| Compound | Space group | System | Method | Remark | Result |
|---|---|---|---|---|---|
| monoclinic HfO2 | P21/c | interstitial F next to interstitial H, net spin 1 μB at charge -1 and 0 μB at charge -2, in a metastable form at charge -2 | HISS | one charge is never the lowest (negative U); a lower electronic state was found; the pair isn't bound at some charges; one charge would lose its carrier to a band; such barriers missed their lab check, and real ones can be far lower | classical capture barrier from the configuration-coordinate curves (electron capture at charge -1) 0.20 eV; Marcus capture barrier (electron capture at charge -1) 0.20 eV |
| beta-Si$_{3}$N$_{4}$ | P6$_{3}$/m, No. 176 | substitutional arsenic on the nitrogen site, N sublattice position coordinated by 3 Si atoms, mean separation 1.73 Å, total spin magnetization 1 μB (charge state +1), 0 μB (charge state 0), metastable state of the 0 defect | HSE06 | one charge is never the lowest (negative U); such barriers missed their lab check, and real ones can be far lower | classical capture barrier from the configuration-coordinate curves (electron capture at charge +1) 2.07 eV; Marcus capture barrier (electron capture at charge +1) 2.25 eV; classical capture barrier from the configuration-coordinate curves (hole capture at charge 0) 1.01 eV; Marcus capture barrier (hole capture at charge 0) 0.78 eV |
| wurtzite GaN | - | substitutional osmium on the gallium site, net magnetization 2 μB (q = +3), 1 μB (q = +2) | r2SCAN | from an extrapolated curve; such barriers missed their lab check, and real ones can be far lower | classical capture barrier from the configuration-coordinate curves (electron capture at charge +3) 1.98 eV |
| alpha-quartz SiO2 | P3221 | Mg on Si's site, net spin 1 μB at charge -1 and 0 μB at charge -2 | r2SCAN | from an extrapolated curve; such barriers missed their lab check, and real ones can be far lower | classical capture barrier from the configuration-coordinate curves (hole capture at charge -2) 1.49 eV |
| corundum (Al$_{2}$O$_{3}$) | - | substitutional iridium on the aluminum site, net magnetization 0 μB (q = 0), 1 μB (q = -1) | HISS | from an extrapolated curve; such barriers missed their lab check, and real ones can be far lower | classical capture barrier from the configuration-coordinate curves (electron capture at charge 0) 0.04 eV |
| diamond cubic Si | - | interstitial scandium atom, net magnetization 0 μB (q = +3), 1 μB (q = +2) | DD-r²SCAN | such barriers missed their lab check, and real ones can be far lower | classical capture barrier from the configuration-coordinate curves (hole capture at charge +2) 0.00 eV; Marcus capture barrier (hole capture at charge +2) 0.00 eV |